Calculated properties

[r2SCAN on r2SCAN+rVV10 geometries] TaN(100) (cubic, clean, distorted), surface Ta atom (bonded to 5 N, and to Cl and Ti of the adsorbate; 0.5 Å below the adsorbate-free surface's top heavy atom; one of 2 alike) beside intact adsorbed TiCl4, coverage 0.65 per nm² (remark: the thin slab distorts; the surface is metastable, as it has a lower form): Bader charge of Ta (ground state) = 1.80 e, Bader charge of Ta (with the core hole, counting its charge) = 1.33 e
[DFT-r2SCAN] substitutional tantalum on an nickel site in a-Ni₅₀Ta₅₀, mean over sites (remark: a learned potential made the glass): Bader charge of Ta = 0.45 e, Bader volume of Ta = 15.7 Å³, magnetic moment of Ta = 0 μB, distance from Ta to its nearest atom = 2.42 Å